Computed values

Formula  Space group  Theory  V/N [Å^3/atom]
SrAs₂Se₄  P1  MS-PBEl  32
PtCu2Zn3  P4/mmm  PET-MAD-S 1.6 (machine-learned potential)  13
Ge3SeTe2  P3m1  DFT-HSE06  26
AuAgSrBaO₄  P1̄  DFT-r2SCAN  17